Simulation summary

Formula  Space group  Theory  Remark  Excess enthalpy over a mechanical mixture of R3m GeBi2Se4 and R3m GeSb2Se4 [meV/atom]
GeBiSbSe4  Pm, #6  SCAN+rVV10  doubtful: it includes the strain energy of another functional's geometry  0.650